DFT results

| crystal | symmetry | case | functional | isomeric shift of Np referred to NpAl2 [mm/s] |
|---|---|---|---|---|
| Tl2Np2O7 | C2/m | 237Np Mössbauer spectrum | DFT (r2SCAN) | -52 |
| UNpNiOs | F-43m | 237Np Mössbauer spectrum | DFT (r2SCAN) | -17 |
| Tl3Bi2NpSe6 | No. 12 | 237Np Mössbauer parameters | r2SCAN+rVV10 | 21 |
| RbTlNpTe3 | No. 11 | 237Np Mössbauer parameters | r2SCAN+rVV10 | 14 |
| Tl2NpO4 | I4/mmm | 237Np Mössbauer spectrum | DFT (r2SCAN) | -59 |
| K3NpPu3Te8 | R-3m | 237Np Mössbauer spectrum | r2SCAN+rVV10 | 2 |
| neptunium monocarbide | No. 166 | 237Np Mössbauer parameters | DFT (r2SCAN) | -19 |
| neptunium tetrachloride | No. 141 | 237Np Mössbauer parameters | DFT (r2SCAN) | 0.00 |
| Rb2SrNpTe4 | No. 10 | 237Np Mössbauer parameters | r2SCAN+rVV10 | 6 |
| RbPaNpO6 | No. 74 | 237Np Mössbauer parameters | DFT (r2SCAN) | -62 |
| K2NpBr2Cl4 | No. 139 | 237Np Mössbauer parameters | DFT (r2SCAN) | -5 |
| Np2Au3Al4Si2 | No. 65 | 237Np Mössbauer parameters | DFT (r2SCAN) | 20 |
| CaNpP2 | No. 166 | 237Np Mössbauer parameters | DFT (r2SCAN) | 0.00 |
| K3Tl2NpS6 | No. 12 | 237Np Mössbauer parameters | r2SCAN+rVV10 | -6 |
| K4MnNp3Te8 | No. 166 | 237Np Mössbauer parameters | r2SCAN+rVV10 | 17 |
| CsRb2NpBr6 | P21/c | 237Np Mössbauer spectrum | DFT (r2SCAN) | 29 |